Calculated properties

Q: What does transition-state theory with Eckart tunneling on ωB97M-V//ωB97X-D3(BJ) give for the gas-phase reaction MoOF4 + Si(OOH)(OSiH3)3 → Mo(OOSi(OSiH3)3)(OH)F4 (second reactant: a molecular model of a hydroperoxide; surface modeled: silica) (remark: not checked against measurements; another of the model's groups binds in the highest saddle, which may lie too low)?
A: The log10 of the reaction efficiency k/k$_{coll}$ at 100 °C in the high-pressure limit is -19.2, the log10 of the reaction efficiency k/k$_{coll}$ at 200 °C in the high-pressure limit is -16.8, the log10 of the reaction efficiency k/k$_{coll}$ at 300 °C in the high-pressure limit is -15.2 and the log10 of the reaction efficiency k/k$_{coll}$ at 400 °C in the high-pressure limit is -14.0.